Computed values

Crystal & System & Theory & Remark & Cl-La separation at the saddle point (bond formed in the reaction) [Å] & B-F separation at the saddle point (bond formed in the reaction) [Å] & Interatomic B-Cl distance in the activated complex (bond cleaved by the reaction) [Å] & F–La separation at the saddle point (shortest of 3 bonds broken in the reaction) [Å] & Length of the longest of 3 scissile F-La bonds in the transition-state geometry [Å] & Lower limit of the imaginary vibrational frequency at the transition state [cm^-1] \\
\hline
LaF3(0001) & ligand transfer F* + BCl3 → Cl* + BFCl2, which hands Cl to a top La atom (originally bonded to 9 F; already with 1 Cl in place of as many F), 1.33 nm² cell & r2SCAN+rVV10 & other bonds change too & 3.20 & 1.39 & 1.96 & 2.78 & 5.00 & 29 \\